Calculated properties

DFT (PBEsol) run on La2Co2PbSi [P4mm] finished: formation energy = -0.42 eV per atom
HSE06 hybrid DFT run on KCs2P [Fm-3m] finished: formation energy = -0.05 eV per atom
SevenNet-l3i5 (machine-learned potential) run on CaYCuS3 [C2/m] finished: formation energy = -1.60 eV per atom
r2SCAN meta-GGA run on La3SnP4 [Pm-3m] finished: formation energy = -1.26 eV per atom
r2SCAN meta-GGA run on CdPb5Se6 [C2/m] finished: formation energy = -0.67 eV per atom
r2SCAN meta-GGA run on Y2ZnNi3 [R-3m] finished: formation energy = -0.35 eV per atom
HSE06 hybrid DFT run on Pb2Zn2Se3Te [R3m] finished: formation energy = -0.53 eV per atom
r2SCAN meta-GGA run on RbAu3Si [R3m] finished: formation energy = -0.28 eV per atom
MS-PBEl run on Ba3Sc2ZrS7O2 [C2/m] (remark: doubtful: it includes the strain energy of another functional's geometry) finished: formation energy = -2.08 eV per atom
r2SCAN meta-GGA run on Sr2Y [R-3m] finished: formation energy = 0.21 eV per atom
HSE06 hybrid DFT run on ZrMoZn6 [P4/mmm] finished: formation energy = 0.14 eV per atom
DFT (PBEsol) run on Ca4Ir2Pt2C3N [Fmmm] finished: formation energy = -0.34 eV per atom